## thin melt-quenched Ti cap on face-centered cubic Rh(100), layer of 26 atoms per nm², mean of 2 samples, 116 Å² surface cell
DFT-r2SCAN results
remark: a learned potential made the layer; the samples are probably one ordered structure
mean length of the Rh–Ti bonds joining the added atoms to the substrate: 2.69 Å